{"formula": "near-interface Ge_Hf in an a-HfO2/a-SiO2 stack", "case": "a-HfO2 side, 0.1 Å from interface 2, site with 7 O nearest neighbors", "xc": "HSE06", "remark": "one site in one model", "net spin moment of the cell at charge -1 [μ_B]": 1, "shortest bond distance from the Ge atom, to a neighbouring O, charge state -1 [Å]": 1.861, "atomic charge of Ge in the intrinsic atomic orbital basis, charge state -1 [e]": 1.20, "largest Hirshfeld atomic magnetic moment, on Ge, in charge state -1 [μ_B]": 0.47}
{"formula": "reconstructed C54 TiSi2(001) slab with 3.8 F per nm² adsorbed", "case": "1.57 nm^2 surface supercell", "xc": "r2SCAN+rVV10", "remark": "a rebuilt layer, which a real surface needn't reach", "electron work function [eV]": 5.51, "work function change relative to the unmodified surface [eV]": 1.00}